First-principles data

monoclinic HfO2 (space group P2_1/c, #14), Ba substitutional on Hf next to a Cu interstitial defect, charge +1, spin 1, about C1 symmetry, nucleus: O with 1 Cu at 1.93 Å and 3 Hf at 2.11 to 2.22 Å, 1.93 Å from the atom with the most spin
functional: PBEsol on HSE06 geometries
¹⁷O hyperfine coupling (Axx + Ayy + Azz)/3: -16.8 MHz
electron–nuclear dipolar coupling constant T for ¹⁷O (A∥ = A_iso + 2T): -9.48 MHz
eQV_zz/h at the ¹⁷O nucleus: -3.61 MHz
Voronoi atomic spin population ρ: 0.114 electrons